{"formula": "rhombohedral Mg1 Zr2", "sg": "R-3m, No. 166", "xc": "r²SCAN, with independent particles", "extinction coefficient k of the film at 193 nm": 1.89, "optical constant n of the film at a wavelength of 193 nm": 0.99}
{"formula": "rhombohedral vanadium(III) sulfate", "xc": "r²SCAN+U with the gap of HSE06, with independent particles", "extinction coefficient k of the film at 193 nm": 0.23, "optical constant n of the film at a wavelength of 193 nm": 1.89}
{"formula": "monoclinic Gd2 O15 W4", "sg": "P2_1/c, No. 14", "xc": "r²SCAN+U with the gap of HSE06, with independent particles", "extinction coefficient k of the film at 193 nm": 0.68, "optical constant n of the film at a wavelength of 193 nm": 2.69}
{"formula": "tetragonal Au1 Cs5 K4", "sg": "I4/mmm, No. 139", "xc": "r²SCAN, with independent particles", "extinction coefficient k of the film at 193 nm": 0.25, "optical constant n of the film at a wavelength of 193 nm": 0.91}
{"formula": "SrY2Cu2O6", "sg": "I4/mmm", "xc": "r²SCAN+U with the gap of HSE06, with independent particles", "extinction coefficient k of the film at 193 nm": 0.36, "optical constant n of the film at a wavelength of 193 nm": 2.02}
{"formula": "Sc2GeTe4", "sg": "C2/m", "xc": "r²SCAN with the gap of HSE06, with independent particles", "extinction coefficient k of the film at 193 nm": 1.66, "optical constant n of the film at a wavelength of 193 nm": 1.14}
{"formula": "triclinic O1 V8", "sg": "P-1, No. 2", "xc": "r²SCAN+rVV10, with independent particles", "extinction coefficient k of the film at 193 nm": 2.38, "optical constant n of the film at a wavelength of 193 nm": 0.85}